Calculated properties

formula  space group  theory  result
Ac2 Ce1 Rb3 Se6  C2/m  r²SCAN+rVV10 shifted to the HSE06 gap  refractive index at 589 nm (perpendicular to the ab plane) 1.99; refractive index at 589 nm (along b) 2.08; refractive index at 589 nm (along a) 2.08
Mo2 O6 Ta1  P4₂nm  r²SCAN+U shifted to the HSE06 gap  refractive index at 589 nm (across c) 1.80; refractive index at 589 nm (along c) 2.55
Bi1 Cl6 Er1  C2  r²SCAN+rVV10 shifted to the HSE06 gap  refractive index at 589 nm (perpendicular to the ab plane) 1.92; refractive index at 589 nm (along a) 1.98; refractive index at 589 nm (along b) 1.99
Cd1 O3 Pd1  R3̄  r²SCAN shifted to the HSE06 gap  refractive index at 589 nm (across c) 3.08; refractive index at 589 nm (along c) 2.97